DFT results

compound	space group	theory	remark	excess enthalpy over a mechanical mixture of Cmc21 LaTaO4 and Cmc21 LaSbO4 [meV atom⁻¹]
La2TaSbO8	Cm	PBEsol	doubtful: the cell and its end members may not have kept one structure	-0.068